DFT results

At the r²SCAN level, P on the O site (P<sub>O</sub>) (site 1 of 2) in MgY<sub>2</sub>HfO<sub>6</sub> (#146) (on 1 of 24 sublattice sites) shows a substitution energy of 7.97 eV.
At the r²SCAN+rVV10 level, P on the S site (P<sub>S</sub>) (next to 1 Nb and 2 Ta) in TaNb<sub>2</sub>WS<sub>8</sub> (#25) (on 1 of 16 sublattice sites) shows a substitution energy of 2.26 eV.
At the HSE06+D3(BJ) level, Br on the S site (Br<sub>S</sub>) in Sb<sub>2</sub>SSe<sub>2</sub> (#160) (on 1 of 7 sublattice sites) shows a substitution energy of 0.17 eV.
According to PET-MAD-S 1.6 (machine-learned potential), S on the Se site (S<sub>Se</sub>) (next to 1 Pb and 5 Sn) in PbSn<sub>3</sub>Se<sub>4</sub> (#65) (on 1 of 16 sublattice sites) (remark: doubtful: the cells may differ in a second way, such as a distortion that only some of them made, so their differences needn't come from the stated change) has a substitution energy of -0.07 eV.